DFT results

1. monoclinic Cs3AlTi2O7 [No. 15]: DFT-r2SCAN electronic band gap at the r2SCAN level without SOC 4.98 eV
2. BaCu2H4 [Cc]: DFT-r2SCAN electronic band gap at the r2SCAN level without SOC 1.48 eV
3. monoclinic barium lanthanum indate (BaLaInO4) [No. 14]: DFT-r2SCAN electronic band gap at the r2SCAN level without SOC 3.41 eV
4. orthorhombic Fr2TlTaO4 [No. 44]: DFT-r2SCAN electronic band gap at the r2SCAN level without SOC 4.02 eV
5. orthorhombic La2ZnS4 [No. 62]: DFT-r2SCAN electronic band gap at the r2SCAN level without SOC 3.04 eV
6. tetragonal Pb2Cu(OH)2Cl3 [No. 142]: DFT-r2SCAN electronic band gap at the r2SCAN level without SOC 2.05 eV
7. BaCa2WN4 [Pbca]: DFT-r2SCAN electronic band gap at the r2SCAN level without SOC 2.97 eV
8. monoclinic Pb2PtBr8 [No. 12]: DFT-r2SCAN electronic band gap at the r2SCAN level without SOC 1.37 eV
9. In4P6N12S [Cm]: DFT-r2SCAN electronic band gap at the r2SCAN level without SOC 0.99 eV
10. orthorhombic RbKHgO [No. 44]: DFT-r2SCAN electronic band gap at the r2SCAN level without SOC 0.88 eV
11. C15H12F2N4O [P-1]: DFT-r2SCAN electronic band gap at the r2SCAN level without SOC 2.73 eV
12. cubic Rb4CaU3O12 [No. 229]: DFT-r2SCAN electronic band gap at the r2SCAN level without SOC 2.32 eV
13. rhombohedral ZnPtF6 [No. 148]: DFT-r2SCAN electronic band gap at the r2SCAN level without SOC 2.71 eV
14. monoclinic C10H10ClNO [No. 4]: DFT-r2SCAN electronic band gap at the r2SCAN level without SOC 2.20 eV
15. trigonal AgScP2S6 [No. 163]: DFT-r2SCAN electronic band gap at the r2SCAN level without SOC 2.16 eV
16. orthorhombic Sr3WN4 [No. 31]: DFT-r2SCAN electronic band gap at the r2SCAN level without SOC 2.47 eV